First-principles data

When PdCsF6 in R-3m, No. 166 is calculated with r2SCAN meta-GGA, the lattice constant a is 7.940 Å and the lattice constant c is 7.871 Å.
When P substituting for N (P_N) in Ca2SrN2 in P-3m1, No. 164 (1 out of 12) is calculated with r2SCAN meta-GGA, the lattice constant a is 4.025 Å, the lattice constant c is 6.860 Å, the mean distance from the doped site to its 7 nearest neighbours is 2.933 Å and the change in volume per atom is 4.318 %.
When SnAg4Sb in P4/mmm, No. 123 is calculated with r2SCAN meta-GGA, the lattice constant a is 3.780 Å, the lattice constant c is 8.567 Å, the density is 9.116 g/cm³, the mean distance to the nearest neighbour is 2.842 Å and the shortest distance between two atoms is 2.829 Å.
We ran r2SCAN meta-GGA on Zn2Ba2O2SeTe in P3m1, No. 156 and found that its lattice constant a is 4.249 Å and its lattice constant c is 12.51 Å.